Computed values

With PET-OMAD-S (machine-learned potential), we obtain for Sr2HfAlO6 (Fm-3m) an average volume per atom of 12 A^3/atom.
Calculations on monoclinic Li2HgSnSeTe3 (No. 8) (ε_[010] = +2.4%, uniaxial) with DFT-r2SCAN yield an average volume per atom of 31 A^3/atom.
With AM05, we obtain for Ru4NiPdAl4 (Amm2) an average volume per atom of 13 A^3/atom.
Calculations on tetragonal MgY2ScN (No. 123) with HISS yield an average volume per atom of 22 A^3/atom.
With WC, we obtain for NaCaTeI (R3m) an average volume per atom of 33 A^3/atom.
Calculations on Pb4CdSTe4 (R-3m) (+1% uniaxial strain along [1-100]) with DFT-HSE06 yield an average volume per atom of 32 A^3/atom.
With DFT-HSE06, we obtain for rhombohedral Cd4SSe2Te (No. 160) (-2% isotropic strain within the (10-10) plane) an average volume per atom of 29 A^3/atom.
With HISS, we obtain for tetragonal Ir5Al4Ge (No. 123) (ε_[110] = +2%, uniaxial) an average volume per atom of 14 A^3/atom.